Calculated properties

- rhombohedral Zn₂HgMg₂Se₅ (R3m), +1% uniaxial strain parallel to [11-20]: hybrid DFT (HSE06) calculated band gap Eg 1.45 eV
- monoclinic RhIr₅Si₄ (C2/m), biaxially strained by +1.2% in the (001) plane: r²SCAN+SOC calculated band gap Eg 0.00 eV